Calculated properties

monoclinic CuAgSb₂Te₂S₂ (space group Pm) by vdW-DF3-opt2 => density 6.09 g/cm³, energy above competing phases 60 meV/atom
trigonal PdV₃Sb₃ (space group P3) by r²SCAN+rVV10 => net moment 0.0 μB per atom
orthorhombic FeMn₂NaO₄ (space group Pmn2₁) by r²SCAN+U => net moment per magnetic atom with spins free to turn 1.67 μB
Ba4SnIr2O12 (space group R-3m) by r²SCAN => volume 14 Å³ per atom
rhombohedral HfO₅C₂ (space group R3̄m) by r²SCAN+rVV10 => energy of formation -2.1 eV per atom
TiIr2O6 (space group P21/c) by r²SCAN => energy of formation -1.7 eV per atom
double perovskite IrCaBa₂O₆ by HSE06 => net moment 0.0 μB per atom
monoclinic Re₂Ba₃O₉ (space group C2) by HSE06 => largest atomic moment 0.36 μB, magnetisation 0.12 T, lead of parallel spins over the best other order 40 meV per magnetic atom